Computed values

Compound & Symmetry & Case & Theory & Remark & Result \\
\hline
MoP (molybdenum phosphide) & P-6m2 & O interstitial (O(i)), most stable position, O coordination: 3 Mo + 6 P, O source: O2(g) & PBEsol on rescaled r2SCAN geometries & not checked against measurements & solution energy without ZPE correction 0.31 eV; zero-point-corrected dissolution energy (zero-point term from r²SCAN) 0.36 eV \\
amorphous In-Ga-Zn oxide (In:Ga:Zn = 2:1:2) & - & O atom (bonded to 3 In and 1 Zn; 3.76 Å from the defect) at interstitial H (charge -1; as a hydroxyl; nearest metals In at 2.6 Å, In at 2.7 Å, Ga at 2.7 Å, In at 2.8 Å and In at 3.0 Å) & HSE06 on r2SCAN geometries & such values missed their lab check; a learned potential made the glass; it may ionize in a larger cell; metals trap two of the electrons, and in HSE06 such forms are almost never as stable as charge +1; includes a lasting rearrangement of the glass & oxygen-17 quadrupolar coupling C_Q -3.22 MHz \\
sapphire (Al2O3) & - & pair made of a substitutional Hf impurity at the Al site and a substitutional Ge impurity at the Al site (HfAl–GeAl), charge +1, spin 1/2, about C3 symmetry, nucleus: Al with 6 O at 1.83 to 1.98 Å, 3.4 Å from the atom with the most spin, mean of 3 alike & r2SCAN on HSE06 geometries & this charge is never the stable one; the isotropic part lacks core polarization & a_iso(²⁷Al) 4.98 MHz; ²⁷Al dipolar hyperfine coupling b (A_∥ = a_iso + 2b) 0.69 MHz \\
hydroxylated α-cristobalite SiO2(101) (single silanols, 4.9 OH/nm²) & - & band of the Si-O stretch of OH bonded to Hf and Si (mixed with the torsion of OH bonded to Si; 2 modes per cell) at the reacting site before the step Hf-O-H* + TiCl4 → Hf-O-TiCl3* + HCl (earlier: HfCl4 binds at O-H and loses Cl as HCl, then H2O replaces the grafted group's Cl with OH, releasing HCl (three times)), cell covering 1.6 square nanometres & r2SCAN+rVV10 & such values missed their lab check in r2SCAN+rVV10 & harmonic wave number of the lowest-energy mode in the band 840 cm⁻¹; harmonic vibrational frequency of the band's highest mode 857 cm⁻¹; harmonic vibrational frequency for an electric field normal to the surface 855 cm⁻¹; harmonic frequency for in-plane polarization 842 cm⁻¹ \\
(La, V) co-doped monoclinic ZrO2 (P21/c) with 3.12% La and 3.12% V on the cation sites & - & fully relaxed, single Zr30LaVO64 SQS & r2SCAN+rVV10 & - & mean static dielectric constant at fixed strain 21.7; smallest principal static relative permittivity, strain-clamped 17.4; intermediate principal component of the static permittivity tensor (clamped) 22.2; highest principal static relative permittivity at constant strain 25.5 \\
oxidation of the Si–Ge bond in Si(GeH3)3-GeH3 (a cluster model of SiGe) by aqueous H2O2 in the presence of HF & - & one-step oxidation by 1 molar preassociated etchant with 3 added explicit waters & PBE0-D3(BJ)/SMD//B3LYP-D4 & this method missed its lab check; the change with temperature is unreliable; ωB97M-V's barriers for Ge and SiGe are far above those from measured etch rates & log10 of the pseudo-first-order Eyring rate constant per bond in s⁻¹ at 80 °C and 1 mol/L preassociated etchant -8.5 \\
otherwise Cl-covered Ge(001)-2×1 & - & reaction I* + H* → HI(g) (recombinative desorption) at the two atoms of one dimer (Ge-I and Ge-H), 2.56 nm² cell & r2SCAN+rVV10 & - & ZPE correction to the reaction energy, with separated products as the final state -0.09 eV \\
non-crystalline Ga-Zn oxide of metal composition Ga:Zn = 2:1 & - & O atom (bonded to 2 Ga and 2 Zn; 2.38 Å from the defect) at an O vacancy holding two H (charge +2; as one H on metal and a hydroxyl; the missing O was bonded to 2 Ga and 2 Zn; nearest metals Ga at 1.7 Å, Ga at 2.3 Å, Zn at 2.4 Å, Zn at 2.5 Å and Ga at 3.5 Å) & LAK on r2SCAN geometries & such values missed their lab check; a learned potential made the glass & oxygen-17 quadrupolar coupling C_Q -3.53 MHz \\
substitutional nitrogen (N_O) near the interface in an amorphous SiO2-on-InGaZnO4 stack, both layers amorphous & - & 1.1 Å into the a-InGaZnO4 from interface 2 & HSE06 hybrid DFT & one site in one model; shallow levels aren't counted; the defect moves or rebonds away from this site; includes a wider rearrangement of the stack; a more oxidized form may be more stable; a charge that is stable in HSE06 wasn't tried in r2SCAN & equilibrium trap charge state with E_F at E_v of a-InGaZnO4 5 e; defect charge state with the Fermi level at the conduction band edge of amorphous InGaZnO4 -1 e \\
β-Ga2O3 & C2/m & Li on Ga's site next to interstitial H, charge 0, spin 1/2, on the Ga site with 4 O at a mean 1.84 Å, about C1 symmetry, nucleus: Ga with 4 O at 1.83 to 1.86 Å, 3.28 Å from the atom with the most spin & PBEsol on HSE06 geometries & the isotropic part lacks core polarization & ⁶⁹Ga isotropic hyperfine coupling -22.0 MHz; Ga-69 dipolar hyperfine constant A_dip (A∥ = A_iso + 2A_dip) 0.68 MHz \\
vacuum-separated HfO2 (001) slab containing 6 cation layers and constructed from the monoclinic structure (space group P21/c) & - & 2×1 cell, bare, doped with 1 N for O and 1 F for O per 53 Å² cell, dopants in the outermost cation layer & r2SCAN+rVV10 & not checked against measurements & N solution energy with HF and NH3 as sources and H2O as sink 1.064 eV per N; doping-induced change in the vacuum level difference (dopant-side surface minus opposite surface) -0.52 eV \\
4H-SiC & P63mc & pair made of the C vacancy and a substitutional vanadium impurity at the Si site, at h-C and h-Si lattice sites, total magnetization 1 μB for q = 0 and 0 μB for q = -1 & HSE06 + one-dimensional multiphonon theory & the spin is unsure; a lower electronic state was found; the carrier changes its orbital on the way; from an extrapolated curve; other routes probably dominate; such values missed their lab check badly, and real capture can be far faster & direct non-radiative multiphonon capture cross-section for holes at 300 K, defect initially in charge state -1 1.6e-18 cm²; direct non-radiative multiphonon capture cross-section for holes at 150 K, defect initially in charge state -1 1.2e-18 cm²; direct non-radiative multiphonon capture cross-section for holes at 450 K, defect initially in charge state -1 3.6e-18 cm²; direct multiphonon hole capture coefficient at 300 K for the defect in charge state -1 1.5e-11 cm³/s; local Arrhenius activation energy of the cross-section for capturing a hole at charge -1, near 300 K 0.04 eV \\
amorphous In-Ga oxide (In:Ga = 1:5) & - & Ga atom (neighbours O at 1.87, 1.89 and 1.94 Å; nearest metal Ga at 3.00 Å; 1.69 Å from the defect) with the most spin in its sphere at an O vacancy with one H 2.1 Å away (charge 0; as H on metal; the missing O was bonded to 3 Ga; the metals nearest to the vacant site are Ga at 1.7 Å, Ga at 2.2 Å, Ga at 2.4 Å, Ga at 3.2 Å and Ga at 3.4 Å) & LAK on r2SCAN geometries & not checked against measurements; a learned potential made the glass; the isotropic part lacks core polarization; this form is never the stable one in HSE06 & isotropic hyperfine coupling a_iso of gallium-69 4043 MHz; principal ⁶⁹Ga hyperfine coupling constant of smallest magnitude 3957 MHz; ⁶⁹Ga hyperfine principal value (intermediate in magnitude) 3957 MHz; ⁶⁹Ga hyperfine tensor eigenvalue of greatest magnitude 4214 MHz \\
HfZrO4 (hafnium zirconium oxide) & Pc & pair made of a H interstitial and a substitutional Ta impurity at the Hf site (H(i)–Ta(Hf)), polar orthorhombic phase, Hf and Zr in alternate (001) planes, charge +1, spin 1/2, about C1 symmetry, nucleus: Zr with 7 O at 2.04 to 2.25 Å, 3.46 Å from the atom with the most spin & DD-PBE0 on HSE06 geometries & not checked against measurements; this charge is never the stable one; the sign means little, as η is near 1 & C_Q(⁹¹Zr) -18.6 MHz \\
non-crystalline In-Ga oxide of metal composition In:Ga = 2:1 & - & O atom (bonded to 3 In and 1 Ga; 3.76 Å from the defect) at an O vacancy holding one H (charge -1; as H on metal; the missing O was bonded to 2 In and 1 Ga; nearest metals Ga at 1.9 Å, In at 2.1 Å, In at 2.3 Å, In at 3.2 Å and Ga at 3.3 Å) & r2SCAN meta-GGA & not checked against measurements; a learned potential made the glass; metals trap two of the electrons, and in HSE06 such forms are almost never as stable as charge +1; without the cell's charged background, about 0.2 eV higher per unit of positive charge; with the core hole its sign may differ & initial-state ΔBE(O 1s) vs. the O mean in the defect-free film -0.12 eV; defect-induced initial-state shift in the O 1s binding energy of the same atom -0.45 eV \\
reaction Al(CH3)3* → Al(CH3)2* + CH3* on Al-terminated θ-CuAl2(001) precovered with 2.2 Me-amd per nm² & - & 1.83 nm² cell, Me-amd: N,N'-dimethylacetamidinate & r2SCAN+rVV10//rev-vdW-DF2 & this method puts whole depositions too far uphill; the layer has a lower arrangement that the search missed & ΔE_r (each adsorbed species calculated separately) -0.16 eV \\
non-crystalline In-Zn oxide of metal composition In:Zn = 5:1 & - & hydroxyl's O at interstitial H (charge +1) & r2SCAN with half a core hole & such values missed their lab check; a learned potential made the glass; some sites include a lasting rearrangement of the glass & ΔE_onset at the O K absorption edge (same atom, with defect minus without), mean over 28 sites 2.14 eV; ΔE_onset (O K-edge XAS, same atom with defect minus without, min over 28 sites) 1.60 eV; chemical shift of the O K absorption edge onset relative to the same atom with no defect (top of the range over 28 sites) 2.67 eV; SD (1σ) of the shift in O K-edge XANES onset energy over 28 sites 0.27 eV; ΔE_onset at the O K absorption edge (same atom, with defect minus without), mean over the 6 sites with 2 In + 1 Zn coordination 2.14 eV; edge-onset shift of the O K-edge X-ray absorption, same atom with versus without the defect, mean over 17 sites bonded to 3 In 2.09 eV \\
diamond cubic Si & Fd-3m & C on Si's site next to S on Si's site, in its lowest form at each charge & DD-r2SCAN & - & lowest principal value of the force dipole tensor at defect charge q = +1, Fermi level at the top of the valence band (positive when it dilates the crystal) -16.9 eV; intermediate principal value of the force dipole tensor (elastic dipole, positive for dilation of the crystal) in the +1 charge state, E_F at the valence band top -16.9 eV; largest elastic dipole eigenvalue at charge +1, Fermi energy at the valence-band maximum (positive if the lattice expands) 3.2 eV \\
isolated Sn adatom on Ru(10-10) & - & - & transition-state theory on RPBE with PBEsol's prefactor & the same calculation in r2SCAN+rVV10 missed its lab check on barriers; the program warned about an electronic state; the slab's magnetism may be an artefact & site-to-site jump frequency per path along the second-easiest direction at 25 °C 7.8e-05 s⁻¹; site-to-site jump frequency per path along the second-easiest direction at 100 °C 0.15 s⁻¹; site-to-site jump frequency per path along the second-easiest direction at 250 °C 880 s⁻¹; site-to-site jump frequency per path along the second-easiest direction at 400 °C 110000 s⁻¹ \\
Br-covered Ir(100) at a coverage of 3.4 Br atoms/nm², starting from the clean surface & - & removal of one surface atom as Ir(g), simulation cell with a 1.18 nm² cross-section parallel to the surface & r2SCAN+rVV10 & not checked against measurements; an upper bound & ΔE_removal at the most favorable site found, with any ligands drawn from the surface 7.79 eV \\
ZrN (zirconium nitride) & Fm-3m & S interstitial migration, in its equilibrium configuration S kicks out a host N and occupies its site, at the rate-limiting transition state for 3D diffusion, S coordinated by 4 N and 4 Zr, host N displaced off-lattice & r2SCAN meta-GGA & - & lower vibrational energy ħω of S perpendicular to the migration path (host atoms fixed) 63 meV; upper local-mode energy ħω_⊥ of sulfur transverse to the path (frozen host) 63 meV \\
amorphous InGaZnO4 quenched at 270 K/ps & - & O atom (neighbours In at 2.18 Å (which has 5 O), In at 2.22 Å (5 O), In at 2.26 Å (6 O), In at 2.27 Å (5 O)), no defects, quench #8, broadening = 1 eV, energy calibrated to expt. ZnO peak & r2SCAN with half a core hole & not checked against measurements; a learned potential made the glass & oxygen K-edge photoabsorption cross section at peak 1 of 3 1.06 Mb; O K-edge XAS intensity at the top of peak 2 of 3 (as a cross section) 1.16 Mb; O K-edge absorption cross section at the 3rd of 3 peaks 0.49 Mb \\
a Si dangling bond (backed by three O) near the interface of SiO2 on Si(001) & - & 3.1 Å into the amorphous SiO2 from interface 1, total charge 0, reaction: Si• + HF → Si-F + H & HISS & one path at one site in one model; not checked against measurements & energy change from the isolated neutral dangling bond and gaseous HF to the initial state -0.32 eV; ΔE_TS vs. DB⁰ + HF(g) 0.71 eV; reaction energy from isolated reactants to isolated products -1.22 eV \\
an antiparallel bilayer of GaSe-type InS on ZrSe2 midway between AbC AccA and AbC BaaB stacking & - & sites lettered from the bottom, anions in capitals, strained to a common lattice & rev-vdW-DF2 & not checked against measurements; sensitive to the choice of valence shells & energy relative to AbC AccA stacking 21.37 meV per unit cell; interlayer distance between facing atomic planes 3.119 Å \\
amorphous Ga-Zn oxide (Ga:Zn = 1:5) & - & O atom (neighbours Ga at 1.90 Å (which has 4 O), Ga at 2.02 Å (5 O), Zn at 2.06 Å (4 O), Zn at 2.12 Å (4 O); 3.36 Å from the defect) at an O vacancy (charge +2; the missing O was bonded to 1 Ga and 2 Zn; nearest metals Zn at 1.8 Å, Zn at 1.8 Å, Ga at 2.9 Å, Zn at 3.1 Å and Zn at 3.5 Å) & r2SCAN meta-GGA & such values missed their lab check; a learned potential made the glass & oxygen-17 quadrupolar coupling C_Q 3.16 MHz; quadrupolar asymmetry parameter η_Q 0.52 \\
TaN (tantalum nitride) & P-62m & Br interstitial migration, kick-out configuration with Br in place of N at the energy minimum, transport along the fastest axis [001], HBr/H2 atmosphere with 1 bar of each gas, hypothetical dilute solution with no compound forming & PBEsol + harmonic transition-state theory on rescaled r2SCAN geometries and vibrations & not checked against measurements; the small cell strains the interstitial, raising its energy; the small cell strains the saddle, raising its energy; one saddle of the network is mostly a move of host atoms, with an assumed prefactor; a lower path may have been missed & log10 permeability in atoms/(m·s) at 100 °C -155.9; log10 permeability in atoms/(m·s) at 400 °C -78.8; log10 permeability in atoms/(m·s) at 800 °C -43.1 \\
the reaction Si3H8* → SiH3SiH2* + SiH3* on Si-terminated tetragonal MoSi2(112) precovered with 14.5 F per nm² & - & 1.24 nm² cell & RPBE//rev-vdW-DF2 & the surface itself rearranges; the layer rearranges into a lower form than its reference; the layer has a lower arrangement that the search missed; counts from the reactant's rearranged layer; may include a further rebuilding of the surface; no saddle, and the path may rise further; the reactant is unbound in this method, so this means little & E_max(proposed path) − E(adsorbed reactant) 2.49 eV \\
beta-YF3 & - & substitutional Si impurity at the F site (SiF), at the 4c lattice site, which has 3 yttrium and 8 fluorine atoms as neighbours (mean distance 2.63 Å) & HSE06 hybrid DFT & this charge state isn't settled & d_NN(Si–F) at q = +5 1.67 Å; off-center distance of the Si dopant, charge state +5 1.84 Å; d_NN(Si–F) at q = +3 1.74 Å; off-center distance of the Si dopant, charge state +3 1.50 Å; d_NN(Si–F) at q = +1 1.83 Å; off-center distance of the Si dopant, charge state +1 0.86 Å \\
lone cobalt adatom on a pseudomorphic Cu monolayer film on Rh(111) & - & - & transition-state theory on RPBE with PBEsol's prefactor & not checked against measurements; the added element's arrangement is assumed; only a scale, as the barrier is under 3 kT & rate constant k_hop(25 °C) per path, easiest direction 1.9e+11 s⁻¹; rate constant k_hop(100 °C) per path, easiest direction 3.2e+11 s⁻¹; rate constant k_hop(250 °C) per path, easiest direction 6e+11 s⁻¹; rate constant k_hop(400 °C) per path, easiest direction 8.5e+11 s⁻¹ \\
monoclinic HfO2(001) on amorphous SiO2 & - & O vacancy with 2 Al in place of 2 Hf beside it (charge 0; 1.3 Å into the monoclinic HfO2 from the interface; nearest its centre are O at 2.1 Å, Al at 2.2 Å and Al at 2.3 Å) in a stack & PBEsol on HSE06 geometries & atoms' shifts narrowly missed their lab check; one small model of the interface & defect-induced O 1s BE shift without final-state effects (one atom 3.1 Å from the defect center, higher signed value of the 2 site types there) -0.07 eV; defect-induced Hf 4f BE shift in the initial-state approximation (one atom, 3.1 Å from the defect center) 0.00 eV; defect-induced O 1s BE shift in the initial-state approximation (one atom, 3.2 Å from the defect center) -0.75 eV; defect-induced O 1s BE shift in the initial-state approximation (one atom, 3.3 Å from the defect center) 0.03 eV; defect-induced O 1s core-level binding energy shift (initial-state approximation, single atom at 3.4 Å from the defect centre, lower-valued of 2 groups there) -0.22 eV; defect-induced O 1s BE shift without final-state effects (one atom 3.4 Å from the defect center, higher signed value of the 2 site types there) 0.04 eV \\
gaseous GaMe(OH) & - & name: hydroxo(methyl)gallium & binary-encounter-Bethe (BEB) theory on G0W0 levels//ωB97X-D3(BJ) & not checked against measurements & 50 eV total electron ionisation (EI) cross-section 8.09 Å²; 70 eV total electron ionisation (EI) cross-section 8.64 Å²; 100 eV total electron ionisation (EI) cross-section 8.54 Å²; 200 eV total electron ionisation (EI) cross-section 7.09 Å²; 500 eV total electron ionisation (EI) cross-section 4.46 Å²; 1000 eV total electron ionisation (EI) cross-section 2.82 Å² \\
periclase (MgO) & - & substitutional N impurity at the O site (NO), charge +4, Cs symmetry, local vibrational mode: the 2nd highest of 4, an asymmetric O-N-O stretch & r2SCAN meta-GGA & its lab check passed, but had no case like this & harmonic vibrational frequency 853 cm⁻¹; harmonic vibrational frequency with the defect's ¹⁴N replaced by ¹⁵N 839 cm⁻¹ \\